Sr2Pd3Zn6 (P-62m)
functional: r2SCAN meta-GGA
resistivity × MFP, worst axis: 15.1 ×10⁻¹⁶ Ω m²

Zr3Ni2Zn3 (P-62m)
functional: r2SCAN meta-GGA
resistivity × MFP, worst axis: 18.2 ×10⁻¹⁶ Ω m²

TiRuSb (Pnma)
functional: r2SCAN meta-GGA
resistivity × MFP, worst axis: 20.8 ×10⁻¹⁶ Ω m²

Y2Ir4Ga3Al (P-4m2)
functional: r2SCAN meta-GGA
resistivity × MFP, worst axis: 23.1 ×10⁻¹⁶ Ω m²